Computed values

DFT-PBEsol predicts that the (010) surface of CoPt3Ni3 [Imm2] (5.4 Å film) has a work function of 5.22 eV.